Calculated properties

## HfSn4S8Se2 (space group C2/m), +1.5% biaxial strain in the (001) plane
SevenNet-l3i5+D3(BJ) (machine-learned potential) results
atomic volume: 23 Å³/atom

## La2GeI2 (space group R-3m), at 6 GPa
HSE06 hybrid DFT results
calculated smallest direct gap: 0.421 eV

## CaCdNb₄O₁₂ (space group C2/m), -0.5% uniaxial deformation along [010]
DFT (PBEsol) results
atomic volume: 13 Å³/atom

## Cu2Co2TeO6 (space group C2/m)
PBEsol+DMFT results
largest persistent d-electron local moment in the paramagnet: 2.875 μ_B
max. d-shell μ_inst: 2.900 μ_B

## La₂YMn₄Sn₄ (space group Immm), at 2 GPa
HSE06 hybrid DFT results
remark: not the ground state
atomic volume: 24 Å³/atom

## AsP3 (space group R3m), -2.25% biaxial strain in the (0001) plane
rev-vdW-DF2 results
remark: doubtful: it relaxed to a cell whose proportions differ from the given one's by over 8%
mean density of states in a window of roughly ±0.2 eV centred on E_F: 0.208 states/eV per atom
mean Fermi speed: 5.565 10⁵ m/s
ΔE vs. the undeformed cell: 5.557 meV atom⁻¹
average in-plane stress (tensile positive): -1.292 GPa

## Sc₃VRu₄ (space group R3̄m), +1.5% equibiaxial strain in (0001)
OFR2 results
mean density of states in a window of roughly ±0.2 eV centred on E_F: 0.604 states/eV per atom

## Pd₃O₈ (space group R3̄)
HSE06 hybrid DFT results
calculated electronic band gap: 0.0 eV